{"compound": "GaN", "system": "Cd dopant on a Ga site adjacent to an interstitial Li atom, +1 charge state, S = 1/2, symmetry close to Cs", "method": "r2SCAN on HSE06 geometries", "total spin population on the Cd atoms [electrons]": 0.03, "total spin population on the Ga atoms [electrons]": -0.04, "total spin population on the Li atoms [electrons]": 0.00, "total spin population on the N atoms [electrons]": 1.01}
{"compound": "Ge", "system": "Cd substitutional, q = 0, S = 1, approximately C3v symmetry, experimental lattice", "method": "r2SCAN on HSE06 geometries", "remark": "probably depends on the cell's size; sensitive to the k-mesh", "total spin population on the Cd atoms [electrons]": 0.14, "total spin population on the Ge atoms [electrons]": 1.86}